- aqueous conversion of [CeF2(OH)(H2O)2] (distorted trigonal bipyramidal, doublet) to [CeF2(OH)(H2O)3] (octahedral, doublet), balanced by liquid water: r²SCAN-D4/SMD//B3LYP-D4 with no outer waters (remark: not checked against measurements; Ce's f orbital was held fixed, which can move it by several kJ/mol) standard Gibbs energy change (ΔG°, 25 °C) 3.4 kJ/mol
- aqueous conversion of [NbO(C6H5O2)(OH)2(H2O)] (distorted octahedral, singlet, ligand bound by 1 phenolic O and 1 phenolic OH, protonated at coordinated phenolic O) to [NbO(C6H5O2)(OH)2(H2O)2] (octahedral, singlet, ligand bound by 1 phenolic O, protonated at phenolic O), balanced by liquid water; ligand, in any protonation state: catecholate: PBE0-D3(BJ)/SMD//B3LYP-D4 with no outer waters (remark: not checked against measurements) standard Gibbs energy change (ΔG°, 25 °C) 10.3 kJ/mol
- aqueous conversion of [NbO(C2H3O2)(OH)2(H2O)] (distorted octahedral, singlet, ligand bound by 2 carboxyl O) to [NbO(C2H3O2)(OH)2(H2O)2] (octahedral, singlet, ligand bound by 1 carboxyl O), balanced by liquid water; ligand, in any protonation state: acetate: r²SCAN-D4/SMD//B3LYP-D4 with no outer waters (remark: not checked against measurements) standard Gibbs energy change (ΔG°, 25 °C) 0.9 kJ/mol
- aqueous conversion of [Ga(H3SiO4)(OH)(H2O)4]⁺ (octahedral, singlet, ligand bound by 1 O, protonated at O ×3) to [Ga(H3SiO4)(OH)(H2O)3]⁺ (trigonal bipyramidal, singlet, ligand bound by 1 O, protonated at O ×3), balanced by liquid water; ligand, in any protonation state: silicate: LC-ωPBE-D3(BJ)/SMD//B3LYP-D4 with no outer waters (remark: not checked against measurements) standard Gibbs energy change (ΔG°, 25 °C) 0.5 kJ/mol
- aqueous conversion of [TiOCl3(H2O)2]⁻ (distorted octahedral, singlet) to [TiOCl3(H2O)]⁻ (square pyramidal, singlet), balanced by liquid water: LC-ωPBE-D3(BJ)/SMD//B3LYP-D4 with no outer waters (remark: not checked against measurements) standard Gibbs energy change (ΔG°, 25 °C) -5.7 kJ/mol
- aqueous conversion of [Cu(C2H4N4)(OH)] (linear, singlet, ligand bound by 1 ring N, protonated at ring N) to [Cu(C2H3N4)(H2O)] (linear, singlet, ligand bound by 1 ring N), balanced by liquid water; ligand, in any protonation state: 3-amino-1,2,4-triazole: ωB97M-V/SMD//B3LYP-D4 with no outer waters (remark: not checked against measurements) standard Gibbs energy change (ΔG°, 25 °C) 10.4 kJ/mol
- aqueous conversion of [Co(CO3)(H2O)4] (distorted octahedral, quartet, ligand bound by 2 O) to [Co(CO3)(H2O)3] (trigonal bipyramidal, quartet, ligand bound by 2 O), balanced by liquid water; ligand, in any protonation state: carbonate: ωB97M-V/SMD//B3LYP-D4 with no outer waters (remark: not checked against measurements) standard Gibbs energy change (ΔG°, 25 °C) 12.1 kJ/mol
- aqueous conversion of [Ru(C6H15NO3)(H2O)3]³⁺ (octahedral, doublet, ligand bound by 2 alcohol OH and 1 amine N, protonated at alcohol O and coordinated alcohol O ×2) to [Ru(C6H15NO3)(H2O)4]³⁺ (octahedral, doublet, ligand bound by 1 alcohol OH and 1 amine N, protonated at alcohol O ×2 and coordinated alcohol O), balanced by liquid water; ligand, in any protonation state: triethanolamine: ωB97M-V/SMD//B3LYP-D4 with no outer waters (remark: not checked against measurements) standard Gibbs energy change (ΔG°, 25 °C) 24.9 kJ/mol